formula, case, theory, remark, result
amorphous oxide of Ga and Zn in the atomic ratio 1:1, "Zn atom (with a share of the trapped electrons; neighbours O at 1.97, 2.11 and 2.30 Å; nearest metal Ga at 2.44 Å; 2.33 Å from the defect) at interstitial H (charge -1; as a hydroxyl; nearest metals Zn at 2.2 Å, Zn at 2.3 Å, Ga at 2.4 Å, Ga at 2.5 Å and Zn at 2.6 Å)", HSE06 on r²SCAN geometries, such values missed their lab check; a learned potential made the glass; metals trap two of the electrons; includes a lasting rearrangement of the glass, quadrupole coupling C_Q of ⁶⁷Zn -30.0 MHz; field-gradient asymmetry η 0.48
α-Al2O3(0001) hydroxylated to 15.3 bridging OH/nm², "reaction O-H* + TaF5 → O-TaF4* + HF (first ligand exchange), 1.37 nm² cell", rev-vdW-DF2//r²SCAN+rVV10, r2SCAN+rVV10 missed its lab check on barriers, "activation barrier (from the adsorbed state) 0.72 eV; transition-state energy (relative to the separated reactants) -1.05 eV; reverse barrier (from the adsorbed products) 1.01 eV; overall barrier (largest rise from any state to a later one, desorption included) 0.72 eV"
hydroxylated (001)-oriented monoclinic ZrO2 surface with 7.5 × 10¹⁴ bridging OH/cm², "band of the O-H stretch of OH bonded to two Zr (4 modes per cell), 1.1 nm² cell", rev-vdW-DF2, not checked against measurements, "infrared intensity (per cell, field normal to the surface) 41 km/mol"
layered hexagonal (held flat) GaN with Mg on 8.33% of the cation sites and Hf on 8.33% of the cation sites, "clamped to the wurtzite phase's (0001) plane at +2% biaxial strain, one quasi-random Ga40Mg4Hf4N48 cell", r²SCAN+rVV10, -, effective coordination number of N 3.4; mean bond length of N 1.923 Å